Simulation summary

According to DFT-r2SCAN, neutral interstitial oxygen (O<sub>i</sub>) in tetragonal AlB<sub>4</sub>N<sub>5</sub> (I-4) (relative to the pure elements, supercell of 30 atoms) has a defect formation energy of 3.41 eV.